[r2SCAN with a full core hole] underdense amorphous InGaZnO₄ of density 5.53 g/cm³, O atom (neighbours Ga at 1.85 Å (which has 4 O), Zn at 2.04 Å (3 O), Zn at 2.05 Å (5 O), In at 2.14 Å (5 O)), melt-quench model no. 3, without defects, 1 eV smearing, energy calibration from the experimental ZnO peak position (remark: such values missed their lab check; a learned potential made the glass): onset of the O K-edge absorption (where the cross-section reaches 0.25 Mb) = 532.64 eV, centroid of the O K-edge absorption (over 528 to 548 eV) = 538.65 eV, peak energy of the O K-edge absorption (1st of 2 peaks) = 535.1 eV, peak energy of the O K-edge absorption (2nd of 2 peaks) = 539.1 eV